{"formula": "bare GaAs(110)", "case": "surface Ga atom (bonded to 3 As, and to Cl and Zr of the adsorbate; 0.6 Å below the adsorbate-free surface's top heavy atom) beside intact adsorbed ZrCl4, coverage 0.74 per nm²", "xc": "r2SCAN+rVV10", "minimum bond distance r_min(Ga–As) [angstrom]": 2.37, "length of the longest gallium–arsenic bond [angstrom]": 2.44, "Ga–Cl(ads) bond length [angstrom]": 2.45, "Ga–Zr(ads) bond length [angstrom]": 3.22}
{"formula": "bare, unpassivated (110) In₀.₅Ga₀.₅As", "case": "surface Ga atom (bonded to 3 As, and to Cl of the adsorbate; 0.6 Å below the adsorbate-free surface's top heavy atom) beside intact adsorbed HfCl4, adsorbed at a surface density of 0.69 × 10¹⁴ per cm²", "xc": "r2SCAN+rVV10", "remark": "the alloy is an ordered stand-in", "minimum bond distance r_min(Ga–As) [angstrom]": 2.44, "length of the longest gallium–arsenic bond [angstrom]": 2.46, "Ga–Cl(ads) bond length [angstrom]": 2.50}